{"compound": "B8 Ca1 Mg1 Nb2", "space_group": "Immm", "method": "PET-OMat-S (machine-learned potential)", "formation energy [eV per atom]": -0.48}
{"compound": "Ba1 Nb2 O6", "space_group": "C2/m", "method": "r²SCAN", "formation energy [eV per atom]": -3.09}
{"compound": "Cd2 Hg2 Se1 Te3", "space_group": "P3m1", "method": "GGA-PBEsol", "formation energy [eV per atom]": -0.26}
{"compound": "Ga5As4Sb", "space_group": "R3m", "method": "WC", "formation energy [eV per atom]": -0.27}
{"compound": "As1 Au1 Pt6", "space_group": "Fm-3m", "method": "SCAN+rVV10", "formation energy [eV per atom]": 0.02}
{"compound": "Ni1 Ru1 W2", "space_group": "I4/mmm", "method": "GGA-PBEsol", "formation energy [eV per atom]": 0.00}
{"compound": "B2 Ga5 In1 N8", "space_group": "R3m", "method": "LDA", "remark": "doubtful: it includes the strain energy of another functional's geometry", "formation energy [eV per atom]": -0.59}
{"compound": "Ga2 S2 Se1", "space_group": "I4_1md", "method": "PET-MAD-S 1.6 (machine-learned potential)", "formation energy [eV per atom]": -0.80}
{"compound": "O1 Sc6 Zn2", "space_group": "Fm-3m", "method": "HSE", "formation energy [eV per atom]": -0.82}
{"compound": "Zn8Te7S", "space_group": "P3m1", "method": "r²SCAN", "formation energy [eV per atom]": -0.59}
{"compound": "AgBi3O6", "space_group": "P2/m", "method": "r2SCAN-L", "formation energy [eV per atom]": -1.04}
{"compound": "Mo1 N3 Nb2", "space_group": "P6_3/mmc", "method": "GGA-PBEsol", "formation energy [eV per atom]": -0.97}
{"compound": "RbGaGeBr5Cl", "space_group": "P1", "method": "GGA-PBEsol", "formation energy [eV per atom]": -1.09}
{"compound": "Cd3S2Se", "space_group": "Pmn21", "method": "r²SCAN", "formation energy [eV per atom]": -0.80}
{"compound": "S2 Se1 Si1 Y4", "space_group": "P2/m", "method": "r²SCAN", "formation energy [eV per atom]": -1.95}
{"compound": "MgHg3S3Te", "space_group": "Pmn21", "method": "HSE", "formation energy [eV per atom]": -0.53}
{"compound": "Hf1 Pt1 S1 Te5 Zr1", "space_group": "Cm", "method": "rVV10", "formation energy [eV per atom]": -0.66}
{"compound": "Sc2Co2Al", "space_group": "Immm", "method": "r²SCAN", "formation energy [eV per atom]": -0.38}
{"compound": "Cd1 Cu2 Se2 Sn1 Te2", "space_group": "Fmm2", "method": "r2SCAN+SOC", "formation energy [eV per atom]": -0.34}
{"compound": "Cu2 Ga1 S4 Tl1", "space_group": "I-42m", "method": "GGA-PBEsol", "formation energy [eV per atom]": -0.43}
{"compound": "Hf1 Se5", "space_group": "Cmcm", "method": "rVV10", "formation energy [eV per atom]": -0.61}
{"compound": "Be4 Cd1 S4 Se1", "space_group": "I-4m2", "method": "HSE", "remark": "doubtful: it includes the strain energy of another functional's geometry", "formation energy [eV per atom]": -1.00}
{"compound": "Ga1 In4 Sb5", "space_group": "R3m", "method": "GGA-PBEsol", "formation energy [eV per atom]": -0.07}
{"compound": "ScTiIrGa", "space_group": "P4mm", "method": "OFR2", "formation energy [eV per atom]": -0.73}